Computed values

MgTiN2 (Pnma), (001) surface, 10.7 Å film by PBE+rVV10L => computed lowest direct band-gap energy E_dir 1.216 eV
ordered Cd0.5Zn0.5S0.5Se0.5 (Pmm2, no. 25) by PBEsol => length of lattice vector a 4.005 Å, lattice constant b 4.055 Å, unit cell dimension c 5.792 Å
MoSeTe (P-3m1, no. 164), 2D sheet, 1-layer by PBE+D3(BJ) (remark: doubtful) => electron affinity 4.1 eV
SnTiZrHfS8, 2D sheet by HSEsol => E_vac − E_VBM 6.9 eV
Ga3Al2As2Sb3 (Cm), neutral Al vacancy (next to 3 As and 1 Sb), 30-atom cell by PBEsol => computed energy of the lowest unoccupied state relative to the highest occupied state 0.000 eV
Al2GaAs3, (010)-oriented film, slab thickness ca. 12 Å, Miller indices {110} in the underlying cubic lattice, Sb substitution at the outermost As positions by HSE06@PBE => electron affinity 3.8 eV
Al3TaTi2 (Pmmm, no. 47) by PBEsol => bulk elastic modulus 136 GPa
SiO2 (P1, no. 1), B replacing Si (site 3 of 4), 1 out of 16 by PBE => total magnetic moment per cell 1 Bohr magnetons, largest single-site spin moment (m_max) 0.278 Bohr magnetons
AgBP2S6 (C2), sheet, 1 layer by PW91 => E_vac − E_VBM 5.6 eV
CsAgCl2 (Cmcm), (001) surface, 8.7 Å film by PBE => E_vac − E_VBM 5.5 eV
alpha-LiAlO2 (R-3m), (11-20) surface, 7.1 Å film by HSE06@PBE => computed band gap Eg 4.9 eV
PbSnSTe(11-20) slab (R3m, no. 160), thickness t = 4.4 Å by HSEsol => electron affinity 3.4 eV
Sc5InN6 (Cmmm), C substituting for N (site 1 of 4), 1 in 12 by MACE-MPA-0 (machine-learned potential) => substitutional energy 3.0 eV
InBP2(11-20) slab (P3m1, no. 156), thickness t = 3.6 Å by PBEsol => computed band gap Eg 0.8 eV
NiCo5FePt (Immm, no. 71) by PBEsol => total magnetic moment per atom 1.5 μB/atom
InScNP (R3m) by PBE => computed band gap Eg 0.3 eV